- TiCo7 (#225): DFT-r2SCAN cell volume per atom 11.3 Å^3/atom
- Li5Ni3N3 (#189): DFT-r2SCAN K_0 83 GPa